Calculated properties

SnLa2S5 (space group Pbam) was studied in r²SCAN+rVV10, where its energy of formation equals -1.8 eV/atom.